Calculated properties

| Compound | Case | Method | Remark | Initial-state O 1s core-level shift (CLS) from the mean O binding energy in the defect-free film [eV] | O 1s binding energy shift in the initial-state approximation, relative to the same atom without the defect [eV] |
|---|---|---|---|---|---|
| amorphous InGaZnO4 | O atom (bonded to 3 In and 1 Ga; 3.38 Å from the defect) at an O vacancy holding one H (charge -1; as H on metal; the missing O was bonded to 2 Ga and 1 Zn; nearest metals In at 2.0 Å, In at 2.1 Å, In at 2.4 Å, Ga at 2.8 Å and Ga at 3.5 Å) | r2SCAN | not checked against measurements; a learned potential made the glass; it may ionize in a larger cell; metals trap two of the electrons, and in HSE06 such forms are almost never as stable as charge +1; without the cell's charged background, about 0.2 eV higher per unit of positive charge; with the core hole its sign may differ | -0.42 | -0.35 |